Calculated properties

[r2SCAN+rVV10] Ni12OsTa7Te12 in No. 10: ΔH_f = -0.36 eV per atom